DFT results

| formula | space group | system | theory | remark | result |
|---|---|---|---|---|---|
| Ge4 Hf1 Mo1 Ni2 | P4mm | - | DFT (PBEsol) | - | formation energy -0.39 eV per atom |
| Br1 Ca1 Cl1 I2 Rb2 | Immm | - | DFT-LDA | - | volume per atom 36.2 Å³ per atom |
| Br1 Cl3 K1 Na2 Tl1 | Pm | - | HSE06 hybrid DFT | without LO-TO splitting | highest phonon wavenumber at q = 0 (without LO–TO splitting) 166 cm⁻¹ |
| Mo5 Nb2 Ta1 | I4/mmm | -1.5% biaxial strain parallel to (001) | r2SCAN meta-GGA | - | DOS near E$_{F}$ (about ±0.2 eV) 0.516 states/eV per atom; total energy per atom referenced to zero strain 10.78 meV per atom; mean in-plane stress (negative in compression) -7.152 GPa |
| Na3InCl6 | R-3 | - | r2SCAN meta-GGA | - | average electron effective mass 0.71 m0 |
| InScB2Sb4 | I-42m | - | BEEF-vdW | - | DOS near E$_{F}$ (about ±0.2 eV) 0.185 states/eV per atom |
| C1 N3 Ti4 | Pmmm | - | r2SCAN meta-GGA | - | bulk modulus 287 GPa |
| Ba2SrSi6 | R-3 | - | TM | - | volume per atom 23.9 Å³ per atom |
| Cu4Ni2Sn3Sb3 | R32 | +1% biaxial strain in the (11-20) plane | DFT (PBEsol) | - | lowest optical phonon frequency at Γ (imaginary shown as negative) 76.95 cm⁻¹ |
| AgGaCl3Br | P1 | - | DFT (PBEsol) | - | static dielectric constant 5.4 |
| Nb1 Ru2 Ti1 | C2/m | - | r2SCAN meta-GGA | - | lattice constant a 6.229 Å; lattice parameter b 6.231 Å; c 3.115 Å; calculated density 9.421 g/cm³; mean nearest-neighbor separation 2.697 Å; average nearest-neighbor distance around Nb (CN = 8) 2.698 Å |
| Ge2 S1 Sb1 Sc1 Se4 | Cm | - | HSE06 hybrid DFT | - | calculated band gap E$_{g}$ 1.04 eV |